* BiSbS3 in P21/m, monoclinic, two-dimensional (2D) nanosheet, 2-layer slab: LDA me* 0.16 m₀
* Cs2CdHgF6 in Fm-3m: PBE+D3 me* 0.40 m₀
* W2S3Se in Cm, sheet, 2 layers: LDA (remark: doubtful) me* 0.54 m₀
* BiSbSeTe2 in R3m, sheet, 1 layer: LDA me* 0.10 m₀
* Al4P2AsSb in Cm, monoclinic: PBE (remark: doubtful) me* 0.34 m₀
* BiHg3SbS2Cl8 in Cm, monoclinic: SCAN me* 1.53 m₀
* CuNa3O2 in R-3c, rhombohedral: PBE me* 0.84 m₀
* ordered Mg0.5Zn0.5F2 in I41md, tetragonal: PBEsol me* 0.49 m₀
* InAgKCsCl6 in F-43m, cubic: PBE me* 0.27 m₀
* RuOs3P8 in C2/m, monoclinic: GLLB-SC me* 0.69 m₀
* TiSi3C4 in P3m1, trigonal: PBE me* 0.44 m₀
* GeCSi10 in Cm, monoclinic: LDA (remark: doubtful: the gap is so narrow that the bands may be inverted) me* 0.29 m₀
* SnMg2GeO6 in R3, rhombohedral: PBE me* 0.30 m₀
* SnRbCsI2Br4 in I-4m2, tetragonal: PBEsol me* 0.27 m₀
* MgZnSe2 in P3m1: PBEsol me* 0.13 m₀
* Janus SnSSe, two-dimensional (2D) nanosheet, 4-layer slab: PBE+D3(BJ) me* 0.36 m₀
* LiNaGeTeO6 in R3, rhombohedral: PBEsol me* 0.48 m₀
* α-ZrNI, two-dimensional (2D) nanosheet, 2-layer slab: r2SCAN+D3(BJ) me* 0.30 m₀
* GeLu2TiO6 in R3, rhombohedral: RPBE (remark: doubtful) me* 2.03 m₀
* W4Te3SSe4 in Pm, monoclinic: r2SCAN+rVV10 me* 0.48 m₀
* ordered W0.5Mo0.5Se2 in C2/m, monoclinic, two-dimensional (2D) nanosheet, 1L: rev-vdW-DF2 (remark: doubtful) me* 0.50 m₀
* SnHfSi2O8 in Fmm2, orthorhombic: PBE me* 0.97 m₀
* ZnCd5Se3Te3 in Cm, monoclinic: AM05 me* 0.06 m₀
* MgZn3O4 in Cmc21: AM05 me* 0.22 m₀
* Al5GaAs3P3 in Pmm2, orthorhombic: LDA me* 0.33 m₀
* ordered Sn2.5Ge0.5N4 in Pm, monoclinic: MS2 me* 0.12 m₀
* SiSSe in P3m1, trigonal: LDA me* 0.33 m₀
* Sb2SeTe2 in R3m, rhombohedral: rev-vdW-DF2 (remark: doubtful: the gap is so narrow that the bands may be inverted) me* 0.19 m₀
* SnGeSi6O16 in C2/m, monoclinic: mBJ me* 0.44 m₀
* Al4Ga4N2As5P in Cm, monoclinic: PBE me* 0.09 m₀
* ordered W0.5Mo0.5Te2 in Cm, monoclinic: GLLB-SC (remark: doubtful) me* 0.47 m₀
* ordered AlSb0.75As0.25 in P-43m, cubic: r2SCAN me* 0.18 m₀